DFT results

crystal & symmetry & case & functional & remark & surface energy [J/m²] & lab value \\
\hline
AuCuSn8 & C222 & (1 0 0)-oriented surface, slab thickness = 6.7 Å & DFT (r2SCAN) & doubtful: it includes the strain energy of another functional's geometry & 0.39 & - \\
CoNiSi2 & P2_1 & (0 0 1)-oriented surface, slab thickness = 4.4 Å & DFT (PBEsol) & - & 1.60 & - \\
zinc-blende magnesium selenide & - & (1 1 0)-oriented surface, slab thickness = 10.5 Å & rSCAN & - & 0.53 & - \\
BGaAlP3 & Imm2 & (010) surface, 5.4 Å film & DFT (PBEsol) & - & 1.07 & - \\
InGaAlN3 & Cm & (010) surface, 9.7 Å film & PBE+D3(BJ) & doubtful: it includes the strain energy of another functional's geometry & 2.01 & - \\
rhodium silicide (RhSi) & P2_1/c & (0 0 1)-oriented surface, slab thickness = 7.7 Å & DFT (PBEsol) & doubtful: it includes the strain energy of another functional's geometry & 1.72 & - \\
CdZnSeTe & R3m & (11-20)-oriented surface, slab thickness = 12.7 Å & DFT (r2SCAN) & - & 0.16 & - \\
HfCoGa & P-62m & (10-10) surface, 6.0 Å film & DFT (PBEsol) & - & 2.47 & - \\
Sn2F3I & Cmcm & (110) surface, 12.2 Å film & DFT (PBEsol) & - & 0.18 & - \\
diaspore (HAlO2) & Pnma & (1 1 0)-oriented surface, slab thickness = 6.9 Å & MACE-MPA-0 (machine-learned potential) & - & 2.02 & HAlO2 (boehmite, Cmcm): mean surface energy = 0.5 J/m² \\
NaSnN & P6_3mc & (11-20)-oriented surface, slab thickness = 6.6 Å & DFT (PBEsol) & - & 0.88 & - \\
RuFe2Ni & P4/mmm & (1 1 0)-oriented surface, slab thickness = 8.4 Å & PET-OMat-S (machine-learned potential) & - & 2.06 & - \\